Calculated properties

| formula | symmetry | functional | remark | highest Γ-point phonon frequency [1/cm] |
|---|---|---|---|---|
| CdGaSn2 | No. 123 | PBEsol | without LO-TO splitting | 127 |
| MgIrCuGa | No. 216 | BLYP | without LO-TO splitting | 296 |
| ZrCuAl2 | No. 63 | PBEsol | without LO-TO splitting | 389 |
| NbAu | No. 67 | HSE06 | without LO-TO splitting | 243 |